{"compound": "GaInNSb", "space_group": "Pmm2, #25", "method": "SevenNet-0 (machine-learned potential)", "remark": "doubtful: it relaxed to a cell whose proportions differ from the given one's by over 8%; without LO-TO splitting", "highest optical phonon frequency at Γ [1/cm]": 340}
{"compound": "HfSSe", "space_group": "P21/m, #11", "system": "uniaxial strain ε = -0.8% along [001]", "method": "r2SCAN+rVV10", "remark": "without LO-TO splitting", "highest optical phonon frequency at Γ [1/cm]": 316}